Simulation summary

ZnSnBaSb2 in Cc, S at the Sb position (S_Sb) (8-fold site), 1 in 12 by DFT-PBEsol -> ΔE_sub -0.60 eV
InSc2N3(001) in P4/nmm, 13.6 Å film by vdW-DF2 -> E_vac − E_CBM 4.18 eV
SnSc3O(100) in P4/mbm, 9.2 Å film by DFT-PBEsol -> workfunction 2.76 eV
VTiC in I-4m2 by MACE-MPA-0 (machine-learned potential) -> softest optical mode frequency at q = 0 (negative if unstable) 101.2 cm-1